DFT results

Compound	Space group	System	Theory	Result	lab value
BiInS3	Pnma	Cd substituting for Bi, 1 in 8	r²SCAN	unit cell dimension a 9.462 Å; b 3.923 Å; lattice parameter c 13.04 Å; mean distance between the dopant and its 6 nearest neighbours 2.846 Å; per-atom volume change ΔV/V_0 -1.359 %	-
hexagonal Nb2Mo3N5	No. 187	nitrogen-site sulfur (site 3 of 3), 1 in 20	r²SCAN	unit cell dimension a 2.923 Å; lattice parameter c 14.35 Å; mean distance between the dopant and its 6 nearest neighbours 2.338 Å; per-atom volume change ΔV/V_0 2.189 %	-
NbN	P-62m	Mo substituting for Nb (3-fold site), 1 in 18	r²SCAN	unit cell dimension a 5.222 Å; lattice parameter c 2.904 Å; mean distance between the dopant and its 3 nearest neighbours 2.008 Å; per-atom volume change ΔV/V_0 -0.304 %	-
rhombohedral Sb2Se2Te	No. 166	antimony-site gallium, 1 in 26	r2SCAN+D3(BJ)	unit cell dimension a 4.111 Å; lattice parameter c 29.84 Å; mean distance between the dopant and its 6 nearest neighbours 3.136 Å; per-atom volume change ΔV/V_0 0.607 %	-
tetragonal HfCo8	No. 139	-	GGA-PBEsol	unit cell dimension a 7.573 Å; lattice parameter c 3.568 Å	-
tetragonal TiPdNi2Ge2	No. 99	germanium-site zinc (next to 4 Ni, 4 Pd and 1 Ti), 1 in 8	r²SCAN	unit cell dimension a 3.657 Å; lattice parameter c 6.216 Å; mean distance between the dopant and its 9 nearest neighbours 2.534 Å; per-atom volume change ΔV/V_0 -0.197 %	-
Nb3Al2C	P4132	Pb substituting for Nb, 1 in 24	r²SCAN	unit cell dimension a 7.121 Å; mean distance between the dopant and its 2 nearest neighbours 2.466 Å; per-atom volume change ΔV/V_0 1.076 %	-
orthorhombic copper germanium sulfide (Cu2GeS3)	No. 44	-	r²SCAN	unit cell dimension a 3.748 Å; b 11.11 Å; lattice parameter c 5.277 Å	-
α-rubidium telluride	No. 62	-	HSE	unit cell dimension a 9.160 Å; b 5.577 Å; lattice parameter c 11.04 Å; density ρ 3.517 g/cm³; average nearest-neighbor distance ⟨d_NN⟩ 3.643 Å; shortest interatomic distance 3.580 Å	Rb2Te (phase not stated): density 3.62 g/cm³ (pycnometric)
Ba3NiSb2O9	P-3m1	-	r²SCAN	unit cell dimension a 5.759 Å; lattice parameter c 7.089 Å	-
orthorhombic SrMgH4	No. 36	strontium-site barium, 1 in 8	GGA-PBEsol	unit cell dimension a 3.971 Å; b 13.33 Å; lattice parameter c 5.522 Å; mean distance between the dopant and its 10 nearest neighbours 2.663 Å; per-atom volume change ΔV/V_0 1.157 %	-
tetragonal HfTiFe2Ir2Ga2	No. 115	-	HSE	unit cell dimension a 4.273 Å; lattice parameter c 6.061 Å; density ρ 12.93 g/cm³; average nearest-neighbor distance ⟨d_NN⟩ 2.604 Å; mean bond length at the Hf site for 8-fold coordination 2.651 Å	-